{"formula": "CaGaGeH", "sg": "P3m1", "xc": "HSE06@PBE", "theoretical electronic band gap [eV]": 0.9}